{"compound": "hydroxylated monoclinic HfO2(-111), with 2.3 terminal OH, 2.3 bridging OH and 2.3 H2O per nm²", "system": "surface O atom (bonded to 2 H and Hf; donating an H bond to O; 0.3 Å below the adsorbate-free surface's top heavy atom) beside reacted HBr (split into Br (on Hf) and H (on O)), coverage 0.76 per nm²", "method": "HSE06 ΔSCF on r2SCAN+rVV10 geometries", "remark": "its lab check passed, but had no case like this; other products may be lower", "O 1s core-level binding energy (CLBE, from the surface's pre-adsorption vacuum level, aligned to one measured peak) [eV]": 538.44, "O 1s binding energy shift relative to the substrate peak [eV]": 3.71}
{"compound": "α-cristobalite SiO2(101) with 4.9 single silanols per nm²", "system": "surface O atom (bonded to Si, and to Si of the adsorbate; 0.1 Å above the adsorbate-free surface's top heavy atom) beside the adsorbed product of the step O-SiMe2(NMe2)* + O3 → O-SiMe(NMe2)(OOOMe)* (earlier: SiMe2(NMe2)2 binds at O-H and loses NMe2 as HNMe2), coverage 0.61 per nm²", "method": "PBEsol ΔSCF on r2SCAN+rVV10 geometries", "remark": "its lab check passed, but had no case like this; the product may have lower forms", "O 1s core-level binding energy (CLBE, from the surface's pre-adsorption vacuum level, aligned to one measured peak) [eV]": 537.74, "O 1s binding energy shift relative to the substrate peak [eV]": -0.20}